Calculated properties

According to PBEsol, ordered Hf₀.₂₅Zr₀.₇₅O₂ (P4̄m2) (-0.8% (001) biaxial strain) (remark: doubtful) has a hole eff. mass (directional harmonic avg.) of 1.211 mₑ.
According to PBEsol, Zn4Te2SSe (Amm2) (at 6 GPa) has a longest Te bond length in the first coordination shell of 2.542 Å and a (V − V_0)/V_0 of -8.003 %.